Q: What does HSE06 on r2SCAN geometries give for interstitial Ag at the 30° Shockley partial in Si [Fd-3m] (Burgers vector 1/6⟨112⟩, line along ⟨110⟩, glide plane (111), core structure: glide set, with its core atoms paired along the line, one defect per 15.4 Å of line) (remark: not checked against measurements)?
A: The most stable charge state at the dislocation core with the Fermi level at mid-gap is 1 e, the stable q (bulk site, E_F − E_V = E_g/2) is 1 e and the ε(+1/0) − E_VBM,bulk at the core is 0.93 eV.

Task: estimate the r2SCAN result for an extra K atom in amorphous ZrSiO4 (Fermi level at mid-gap) (remark: not checked against measurements; a learned potential made the glass).
Answer: most stable charge state 1 e